DFT-HSE06 gives ordered Ta₀.₅Nb₀.₅S₂ in Pm a calculated direct band gap of 0.65 eV. DFT-r2SCAN gives NdIr3B2 in P6/mmm a DOS(EF) of 0.36 per eV per atom. DFT-r2SCAN predicts that Ti₂RhPd₂ in Cmcm has an optical reflectivity R at 450 nm of 53 %, an optical reflectivity R at 550 nm of 49 %, an optical reflectivity R at 633 nm of 46 % and an optical reflectivity R at 650 nm of 46 %. DFT-r2SCAN gives KAlCr₂O₈ in P-3m1 an electron DOS effective mass of 11 m_e, an electron effective density of states (Nc) at 300 K of 8.7e+20 cm^-3, an energy separation to the next conduction band of 0.00 eV, a hole eff. mass of 2.2 m_e, a DOS effective mass m*_DOS (holes) of 4.1 m_e and a Nv at 300 K of 2.1e+20 cm^-3. DFT-r2SCAN gives La2RhAgAu in P21/m a C_abs/V of a small sphere in water (400–700 nm) of 17 μm²/μm³ and a C_abs/V of a small sphere in water (700–1350 nm) of 6.3 μm²/μm³. DFT-r2SCAN predicts that Pd3AuB in Amm2 has a DOS(EF) of 0.33 per eV per atom. DFT-r2SCAN gives rock salt CeS (remark: metallic, and in good metals electrons carry most of the heat) a Pugh's ductility index (B/G) of 1.68, a longitudinal sound velocity of 4.81 km s⁻¹, a shear wave velocity of 2.77 km s⁻¹, a mean sound speed of 3.08 km s⁻¹, a Debye temperature of 316 K and a lower limit of lattice thermal conductivity of 0.68 W/mK. DFT-r2SCAN gives TbNiAl₂ in Cmcm a ⟨V_Bader⟩(Tb) of 17.9 Å³, a ⟨V_Bader⟩(Ni) of 26.4 Å³ and a ⟨V_Bader⟩(Al) of 13.4 Å³.